Computed values

Formula; Symmetry; Theory; Result
Cs₂Pb₂Si₂O₇; P3̄m1, No. 164; r²SCAN; "principal EFG component Vzz at the Si site 2.98 ×10²¹ V/m²; EFG asymmetry (Si) 0.00"
CaZrBi; P4/nmm; r2SCAN+rVV10; "principal EFG component Vzz at the Ca site -1.58 ×10²¹ V/m²; EFG asymmetry (Ca) 0.00; unsigned quadrupole coupling constant (QCC) of Ca 1.56 MHz; highest ν_NQR(Ca) 0.335 MHz; principal EFG component Vzz at the Zr site 3.64 ×10²¹ V/m²; EFG asymmetry (Zr) 0.00"
Tl2Co(SO4)2·6H2O; P21/c; r2SCAN+U; "principal EFG component Vzz at the Tl site -3.64 ×10²¹ V/m²; EFG asymmetry (Tl) 0.59; principal EFG component Vzz at the Co site 10.2 ×10²¹ V/m²; EFG asymmetry (Co) 0.77; unsigned quadrupole coupling constant (QCC) of Co 104 MHz; highest ν_NQR(Co) 20.8 MHz"
SrMg3Ir; P4/nmm; r²SCAN; "principal EFG component Vzz at the Sr site 0.37 ×10²¹ V/m²; EFG asymmetry (Sr) 0.00; unsigned quadrupole coupling constant (QCC) of Sr 2.73 MHz; highest ν_NQR(Sr) 0.455 MHz"